Calculated properties

According to LAK with a full core hole on r²SCAN geometries, an O atom (neighbours Zn at 1.91 Å (which has 4 O), Zn at 2.00 Å (4 O), Zn at 2.03 Å (5 O), In at 2.12 Å (5 O)) in a-InGaZnO (In:Ga:Zn = 5:1:3) (sample 1, generated by quenching, no defect introduced, smeared by 1 eV, energy axis anchored to the peak position measured for ZnO) (remark: not checked against measurements; a learned potential made the glass) has an absolute height of the 1st of 2 peaks in the oxygen K-edge absorption spectrum of 1.00 Mb and a σ_peak (O K-edge, 2nd of 2 peaks) of 0.49 Mb.
At the r²SCAN with half a core hole level, an O atom (neighbours Ga at 1.82 Å (which has 5 O), Zn at 1.91 Å (4 O), Zn at 2.07 Å (5 O)) in a-InGaZnO (In:Ga:Zn = 1:3:2) (sample 4, generated by quenching, no defect introduced, smeared by 1 eV, energy axis anchored to the peak position measured for ZnO) (remark: not checked against measurements; a learned potential made the glass) shows an absolute height of the 1st of 4 peaks in the oxygen K-edge absorption spectrum of 0.97 Mb, a σ_peak (O K-edge, 2nd of 4 peaks) of 1.03 Mb, an O K-edge absorption cross section at the 3rd of 4 peaks of 1.01 Mb and an O K-edge absorption cross section at the 4th of 4 peaks of 0.46 Mb.
At the r²SCAN with half a core hole level, an O atom (of a hydroxyl; neighbours In at 2.16 Å (which has 6 O), Zn at 2.16 Å (5 O), Zn at 2.18 Å (5 O); H at 0.966 Å; 0.97 Å from the defect) at interstitial H (charge +1; as a hydroxyl; nearest metals Zn at 2.6 Å, Zn at 2.6 Å, In at 2.6 Å, Zn at 2.8 Å and Zn at 2.8 Å) in amorphous In-Ga-Zn oxide (In:Ga:Zn = 5:1:6) (1 eV broadening, energy scale calibrated to ZnO's measured peak) (remark: not checked against measurements; a learned potential made the glass; includes a lasting rearrangement of the glass) shows an absolute height of the 1st of 4 peaks in the oxygen K-edge absorption spectrum of 0.87 Mb, a σ_peak (O K-edge, 2nd of 4 peaks) of 1.01 Mb, an O K-edge absorption cross section at the 3rd of 4 peaks of 0.97 Mb and an O K-edge absorption cross section at the 4th of 4 peaks of 0.51 Mb.
According to r²SCAN with half a core hole, an O atom (neighbours Zn at 1.95 Å (which has 4 O), In at 2.04 Å (5 O), In at 2.10 Å (6 O)) in a-InGaZnO (In:Ga:Zn = 1:1:4) (sample 2, generated by quenching, no defect introduced, smeared by 1 eV, energy axis anchored to the peak position measured for ZnO) (remark: not checked against measurements; a learned potential made the glass) has an absolute height of the 1st of 4 peaks in the oxygen K-edge absorption spectrum of 0.80 Mb, a σ_peak (O K-edge, 2nd of 4 peaks) of 0.82 Mb, an O K-edge absorption cross section at the 3rd of 4 peaks of 0.67 Mb and an O K-edge absorption cross section at the 4th of 4 peaks of 0.83 Mb.
According to r²SCAN with half a core hole, an O atom (neighbours Ga at 1.83 Å (which has 4 O), In at 2.06 Å (5 O), Zn at 2.19 Å (5 O)) in a-InGaZnO (In:Ga:Zn = 1:2:1) (sample 2, generated by quenching, no defect introduced, smeared by 1 eV, energy axis anchored to the peak position measured for ZnO) (remark: not checked against measurements; a learned potential made the glass) has an absolute height of the 1st of 4 peaks in the oxygen K-edge absorption spectrum of 0.95 Mb, a σ_peak (O K-edge, 2nd of 4 peaks) of 0.98 Mb, an O K-edge absorption cross section at the 3rd of 4 peaks of 0.84 Mb and an O K-edge absorption cross section at the 4th of 4 peaks of 0.56 Mb.
At the r²SCAN with half a core hole level, an O atom (neighbours Ga at 1.84 Å (which has 4 O), Zn at 2.01 Å (4 O), In at 2.10 Å (5 O); 2.46 Å from the defect) at an O vacancy (charge +2; the missing O was bonded to 2 In and 1 Zn; nearest metals In at 2.2 Å, Zn at 2.4 Å, In at 2.4 Å, In at 3.1 Å and Zn at 3.2 Å) in a-InGaZnO (In:Ga:Zn = 2:1:1) (1 eV broadening, energies calibrated against the measured ZnO peak) (remark: not checked against measurements; a learned potential made the glass) shows an absolute height of the 1st of 3 peaks in the oxygen K-edge absorption spectrum of 1.27 Mb, a σ_peak (O K-edge, 2nd of 3 peaks) of 0.68 Mb and an O K-edge absorption cross section at the 3rd of 3 peaks of 0.52 Mb.
At the r²SCAN with half a core hole level, an O atom (neighbours Ga at 1.83 Å (which has 4 O), Ga at 1.96 Å (5 O), Zn at 2.00 Å (4 O)) in a-InGaZnO (In:Ga:Zn = 1:1:2) (sample 1, generated by quenching, no defect introduced, smeared by 1 eV, energy axis anchored to the peak position measured for ZnO) (remark: not checked against measurements; a learned potential made the glass) shows an absolute height of the 1st of 4 peaks in the oxygen K-edge absorption spectrum of 1.20 Mb, a σ_peak (O K-edge, 2nd of 4 peaks) of 0.75 Mb, an O K-edge absorption cross section at the 3rd of 4 peaks of 0.85 Mb and an O K-edge absorption cross section at the 4th of 4 peaks of 0.60 Mb.
At the LAK with a full core hole on r²SCAN geometries level, an O atom (neighbours Ga at 1.85 Å (which has 4 O), In at 2.09 Å (6 O), In at 2.11 Å (6 O)) in a-InGaZnO (In:Ga:Zn = 2:2:1) (sample 4, generated by quenching, no defect introduced, smeared by 1 eV, energy axis anchored to the peak position measured for ZnO) (remark: not checked against measurements; a learned potential made the glass) shows an absolute height of the 1st of 4 peaks in the oxygen K-edge absorption spectrum of 1.05 Mb, a σ_peak (O K-edge, 2nd of 4 peaks) of 0.85 Mb, an O K-edge absorption cross section at the 3rd of 4 peaks of 0.80 Mb and an O K-edge absorption cross section at the 4th of 4 peaks of 0.35 Mb.
At the LAK with a full core hole on r²SCAN geometries level, an O atom (neighbours Ga at 1.84 Å (which has 4 O), In at 2.11 Å (5 O), In at 2.14 Å (5 O)) in amorphous InGaZnO4 (defect-free, quenched sample 3, 1 eV broadening, energy scale calibrated to ZnO's measured peak) (remark: not checked against measurements; a learned potential made the glass) shows an absolute height of the 1st of 3 peaks in the oxygen K-edge absorption spectrum of 0.68 Mb, a σ_peak (O K-edge, 2nd of 3 peaks) of 0.86 Mb and an O K-edge absorption cross section at the 3rd of 3 peaks of 0.47 Mb.
At the r²SCAN with half a core hole level, an O atom (neighbours In at 2.03 Å (which has 4 O), In at 2.11 Å (6 O), In at 2.11 Å (6 O)) in amorphous In-Ga-Zn oxide (In:Ga:Zn = 3:1:1) (defect-free, quenched sample 3, 1 eV broadening, energy scale calibrated to ZnO's measured peak) (remark: not checked against measurements; a learned potential made the glass) shows an absolute height of the 1st of 4 peaks in the oxygen K-edge absorption spectrum of 1.04 Mb, a σ_peak (O K-edge, 2nd of 4 peaks) of 0.67 Mb, an O K-edge absorption cross section at the 3rd of 4 peaks of 1.01 Mb and an O K-edge absorption cross section at the 4th of 4 peaks of 0.40 Mb.
According to LAK with a full core hole on r²SCAN geometries, an O atom (neighbours Zn at 1.97 Å (which has 4 O), Zn at 1.99 Å (5 O), Zn at 2.00 Å (4 O), Ga at 2.04 Å (5 O)) in amorphous In-Ga-Zn oxide (In:Ga:Zn = 3:1:2) (defect-free, quenched sample 2, 1 eV broadening, energy scale calibrated to ZnO's measured peak) (remark: not checked against measurements; a learned potential made the glass) has an absolute height of the 1st of 4 peaks in the oxygen K-edge absorption spectrum of 1.00 Mb, a σ_peak (O K-edge, 2nd of 4 peaks) of 0.94 Mb, an O K-edge absorption cross section at the 3rd of 4 peaks of 0.84 Mb and an O K-edge absorption cross section at the 4th of 4 peaks of 0.40 Mb.
According to r²SCAN with a full core hole, an O atom (of a hydroxyl; neighbours Ga at 2.00 Å (which has 6 O), In at 2.18 Å (6 O), In at 2.51 Å (6 O); H at 0.993 Å; 0.99 Å from the defect) at interstitial H (charge +1; as a hydroxyl; nearest metals Ga at 2.4 Å, In at 2.6 Å, In at 2.6 Å, In at 2.9 Å and Ga at 3.2 Å) in a-InGaZnO (In:Ga:Zn = 4:1:1) (1 eV broadening, energies calibrated against the measured ZnO peak) (remark: not checked against measurements; a learned potential made the glass) has an absolute height of the 1st of 3 peaks in the oxygen K-edge absorption spectrum of 1.04 Mb, a σ_peak (O K-edge, 2nd of 3 peaks) of 1.12 Mb and an O K-edge absorption cross section at the 3rd of 3 peaks of 0.36 Mb.
According to r²SCAN with half a core hole, an O atom (neighbours In at 2.10 Å (which has 5 O), Zn at 2.13 Å (4 O), In at 2.13 Å (6 O), In at 2.17 Å (5 O)) in a-InGaZnO (In:Ga:Zn = 4:2:3) (sample 3, generated by quenching, no defect introduced, smeared by 1 eV, energy axis anchored to the peak position measured for ZnO) (remark: not checked against measurements; a learned potential made the glass) has an absolute height of the 1st of 3 peaks in the oxygen K-edge absorption spectrum of 1.00 Mb, a σ_peak (O K-edge, 2nd of 3 peaks) of 1.02 Mb and an O K-edge absorption cross section at the 3rd of 3 peaks of 0.55 Mb.
At the r²SCAN with a full core hole level, an O atom (neighbours In at 2.07 Å (which has 5 O), Zn at 2.08 Å (4 O), In at 2.11 Å (6 O), In at 2.18 Å (6 O)) in a-InGaZnO (In:Ga:Zn = 2:1:2) (sample 4, generated by quenching, no defect introduced, smeared by 1 eV, energy axis anchored to the peak position measured for ZnO) (remark: not checked against measurements; a learned potential made the glass) shows an absolute height of the 1st of 2 peaks in the oxygen K-edge absorption spectrum of 1.00 Mb and a σ_peak (O K-edge, 2nd of 2 peaks) of 0.95 Mb.
At the LAK with a full core hole on r²SCAN geometries level, an O atom (neighbours In at 2.08 Å (which has 5 O), In at 2.14 Å (5 O), In at 2.23 Å (5 O), In at 2.26 Å (6 O)) in am-In2O3 (sample 3, generated by quenching, no defect introduced, smeared by 1 eV, energy axis anchored to the peak position measured for ZnO) (remark: not checked against measurements; a learned potential made the glass) shows an absolute height of the 1st of 3 peaks in the oxygen K-edge absorption spectrum of 1.05 Mb, a σ_peak (O K-edge, 2nd of 3 peaks) of 0.76 Mb and an O K-edge absorption cross section at the 3rd of 3 peaks of 0.34 Mb.
At the LAK with a full core hole on r²SCAN geometries level, an O atom (neighbours Ga at 1.95 Å (which has 3 O), In at 2.23 Å (6 O), In at 2.23 Å (6 O), In at 2.37 Å (6 O); 2.6 Å from the defect) at an O vacancy (charge 0; the missing O was bonded to 1 In and 2 Ga; nearest metals Ga at 1.7 Å, Ga at 1.7 Å, In at 2.5 Å, In at 2.9 Å and Ga at 3.2 Å) in amorphous In-Ga oxide (In:Ga = 1:1) (1 eV broadening, energy scale calibrated to ZnO's measured peak) (remark: not checked against measurements; a learned potential made the glass) shows an absolute height of the 1st of 2 peaks in the oxygen K-edge absorption spectrum of 1.29 Mb and a σ_peak (O K-edge, 2nd of 2 peaks) of 0.70 Mb.
At the r²SCAN with a full core hole level, an O atom (neighbours In at 2.06 Å (which has 5 O), In at 2.07 Å (6 O), In at 2.10 Å (6 O)) in amorphous oxide of In and Ga in the atomic ratio 3:1 (sample 4, generated by quenching, no defect introduced, smeared by 1 eV, energy axis anchored to the peak position measured for ZnO) (remark: not checked against measurements; a learned potential made the glass) shows an absolute height of the 1st of 2 peaks in the oxygen K-edge absorption spectrum of 1.03 Mb and a σ_peak (O K-edge, 2nd of 2 peaks) of 0.92 Mb.
At the r²SCAN with a full core hole level, an O atom (neighbours Zn at 1.84 Å (which has 3 O), Zn at 2.01 Å (4 O), Zn at 2.08 Å (4 O), Zn at 2.35 Å (5 O); 3.54 Å from the defect) at an O vacancy (charge +2; the missing O was bonded to 1 In and 3 Zn; nearest metals In at 2.1 Å, Zn at 2.3 Å, Zn at 2.7 Å, Zn at 3.1 Å and Zn at 3.2 Å) in amorphous In-Zn oxide (In:Zn = 1:3) (1 eV broadening, energy scale calibrated to ZnO's measured peak) (remark: not checked against measurements; a learned potential made the glass) shows an absolute height of the 1st of 4 peaks in the oxygen K-edge absorption spectrum of 0.99 Mb, a σ_peak (O K-edge, 2nd of 4 peaks) of 0.57 Mb, an O K-edge absorption cross section at the 3rd of 4 peaks of 0.53 Mb and an O K-edge absorption cross section at the 4th of 4 peaks of 0.47 Mb.
According to r²SCAN with a full core hole, an O atom (neighbours In at 2.15 Å (which has 5 O), In at 2.21 Å (6 O), In at 2.26 Å (6 O), In at 2.45 Å (5 O)) in amorphous oxide of In and Zn in the atomic ratio 1:1 (sample 2, generated by quenching, no defect introduced, smeared by 1 eV, energy axis anchored to the peak position measured for ZnO) (remark: not checked against measurements; a learned potential made the glass) has an absolute height of the 1st of 2 peaks in the oxygen K-edge absorption spectrum of 0.99 Mb and a σ_peak (O K-edge, 2nd of 2 peaks) of 0.95 Mb.
According to r²SCAN with a full core hole, an O atom (neighbours Ga at 1.87 Å (which has 4 O), Zn at 1.92 Å (3 O), Zn at 1.95 Å (4 O), Zn at 2.14 Å (4 O)) in a-InGaZnO (In:Ga:Zn = 1:3:6) (sample 2, generated by quenching, no defect introduced, smeared by 1 eV, energy axis anchored to the peak position measured for ZnO) (remark: not checked against measurements; a learned potential made the glass) has an absolute height of the 1st of 3 peaks in the oxygen K-edge absorption spectrum of 1.35 Mb, a σ_peak (O K-edge, 2nd of 3 peaks) of 0.65 Mb and an O K-edge absorption cross section at the 3rd of 3 peaks of 0.48 Mb.
At the LAK with a full core hole on r²SCAN geometries level, an O atom (of a hydroxyl; neighbours Ga at 1.88 Å (which has 4 O), Ga at 2.08 Å (5 O); H at 0.977 Å; 0.98 Å from the defect) at interstitial H (charge +1; as a hydroxyl; nearest metals Ga at 2.4 Å, Ga at 2.5 Å, Ga at 2.5 Å, Ga at 2.7 Å and Ga at 2.8 Å) in am-Ga2O3 (1 eV broadening, energies calibrated against the measured ZnO peak) (remark: not checked against measurements; a learned potential made the glass) shows an O K-edge peak absorption cross section (single peak) of 1.27 Mb.
According to LAK with a full core hole on r²SCAN geometries, an O atom (neighbours In at 2.13 Å (which has 5 O), In at 2.15 Å (6 O), In at 2.19 Å (5 O), Zn at 2.24 Å (4 O)) in a-InGaZnO (In:Ga:Zn = 10:1:1) (sample 2, generated by quenching, no defect introduced, smeared by 1 eV, energy axis anchored to the peak position measured for ZnO) (remark: not checked against measurements; a learned potential made the glass) has an absolute height of the 1st of 3 peaks in the oxygen K-edge absorption spectrum of 1.10 Mb, a σ_peak (O K-edge, 2nd of 3 peaks) of 0.71 Mb and an O K-edge absorption cross section at the 3rd of 3 peaks of 0.34 Mb.